Calculated properties

the reaction InO(OH)(g) + e⁻ → InO⁻(g) + OH(g) was studied in r2SCAN-D4//ωB97X-D3(BJ) (remark: not checked against measurements), where its thermochemical threshold energy at 0 K equals 0.78 eV.
Within r2SCAN-D4//ωB97X-D3(BJ), the gas-phase dissociative electron attachment e⁻ + GaMe3 → GaMe2 + CH3⁻ (remark: not checked against measurements) is found to have a thermochemical threshold energy at 0 K of 3.11 eV.
the gas-phase dissociative electron attachment e⁻ + Mo(NMe2)3 → Mo(NMe2)2⁻ + NMe2 was studied in PBE0-D3(BJ)//ωB97X-D3(BJ) (remark: not checked against measurements), where its thermochemical threshold energy at 0 K equals 2.76 eV.
the reaction InH2(AsH3)(g) + e⁻ → InH2⁻(g) + AsH3⁺(g) + e⁻ was studied in ωB97M-V//ωB97X-D3(BJ) (remark: not checked against measurements), where its thermochemical threshold energy at 0 K equals 8.58 eV.
the gas-phase dissociative ionization e⁻ + MoCpMe → MoCp⁺ + CH3 + 2 e⁻ was studied in r2SCAN-D4//ωB97X-D3(BJ) (remark: not checked against measurements), where its thermochemical threshold energy at 0 K equals 8.75 eV.
Within r2SCAN-D4//ωB97X-D3(BJ), the gas-phase dissociative electron attachment e⁻ + Mo(acac)2 → Mo(acac)⁻ + acac (acac: acetylacetonato) (remark: not checked against measurements; a ground state's spin is unsure) is found to have a thermochemical threshold energy at 0 K of 4.47 eV.
the gas-phase dissociative electron attachment e⁻ + AsOCl2 → AsCl2 + O⁻ was studied in r2SCAN-D4//ωB97X-D3(BJ) (remark: not checked against measurements), where its thermochemical threshold energy at 0 K equals 2.01 eV.
Within ωB97M-V//ωB97X-D3(BJ), the gas-phase dissociative electron attachment e⁻ + PMe2(NHtBu) → PMe(NHtBu) + CH3⁻ (remark: not checked against measurements) is found to have a thermochemical threshold energy at 0 K of 2.93 eV.
Within PBE0-D3(BJ)//ωB97X-D3(BJ), the gas-phase ion-pair formation e⁻ + n-Si4H10 → SiH3SiHSiH2SiH3⁺ + H⁻ + e⁻ (parent molecule: tetrasilane) (remark: not checked against measurements) is found to have a thermochemical threshold energy at 0 K of 9.56 eV.
Cl⁺ fragment ion production via e⁻ + SnH3Cl → SnH3 + Cl⁺ + 2e⁻ in the gas phase was studied in PBE0-D3(BJ)//ωB97X-D3(BJ) (remark: not checked against measurements), where its thermochemical threshold energy at 0 K equals 16.89 eV.
the gas-phase dissociative electron attachment e⁻ + BMeCl2 → BMeCl + Cl⁻ was studied in PBE0-D3(BJ)//ωB97X-D3(BJ) (remark: not checked against measurements), where its thermochemical threshold energy at 0 K equals 1.62 eV.
H⁺ fragment ion production via e⁻ + IrO2H2 → IrO2H + H⁺ + 2e⁻ in the gas phase was studied in ωB97M-V//ωB97X-D3(BJ) (remark: not checked against measurements), where its thermochemical threshold energy at 0 K equals 15.30 eV.